First-principles data

We ran hybrid DFT (HSE06) on the (100) ordered Mg0.4Cd0.6Te surface in C2 (15.3 Å thick) and found that its ionization energy is 5.75 eV.
When the (100) orthorhombic SnMgN2 surface (8.9 Å thick) is calculated with HISS, the ionization energy is 5.70 eV.
When the (010) surface of PbCd2SeTe2 in Cm (11.3 Å film) is calculated with hybrid DFT (HSE06), the ionization energy is 5.30 eV.
When the (001) Bi2O2Se surface in C2/c (11.5 Å thick) is calculated with DFT (r2SCAN), the ionization energy is 6.26 eV. Experimentally, Bi2O2Se (I4/mmm) has an ionisation energy of 5.1 eV (n-type, valence band level).
We ran HISS on a free-standing 2D crystal of P2WO8 and found that its ionization energy is 11.78 eV.
When the (010) Na3Fr2Br5 surface in C2/m (9.3 Å thick) is calculated with DFT (r2SCAN), the ionization energy is 6.10 eV.
When the (10-10) 2H delafossite AlAgO2 surface (12.5 Å thick) is calculated with r2SCAN+SOC, the ionization energy is 5.31 eV.
When a sheet of TeSe2 is calculated with DFT (r2SCAN), the ionization energy is 5.52 eV.
When the (11-20) surface of Na2ScO6I in R-3 (5.5 Å film) is calculated with r2SCAN+D3(BJ), the ionization energy is 5.81 eV.
We ran hybrid DFT (HSE06) on the (010) Au2Rb4O surface in C2/m (10.8 Å thick) and found that its ionization energy is 3.29 eV.
When a free-standing 2D crystal of InGeS3 is calculated with DFT (LDA), the ionization energy is 6.40 eV.
We ran hybrid DFT (HSE06) on the (11-20) surface of AgCuF6 in R-3 (7.9 Å film) and found that its ionization energy is 10.22 eV.
We ran hybrid DFT (HSE06) on the P_S defect (next to 1 Cr and 2 In) in a sheet of CrInS3 (1-in-12 replacement) (remark: doubtful) and found that its ionization energy is 6.40 eV.
When the (001) monoclinic PbSeO4 surface (7.0 Å thick) is calculated with r2SCAN+rVV10, the ionization energy is 7.77 eV.
We ran DFT-PBEsol on the (110) IrCs3H6 surface in Fm-3m (6.3 Å thick) and found that its ionization energy is 2.83 eV.
When the (100) ordered Cs0.2Rb0.8F surface in C2/m (5.8 Å thick) is calculated with hybrid DFT (HSE06), the ionization energy is 6.23 eV.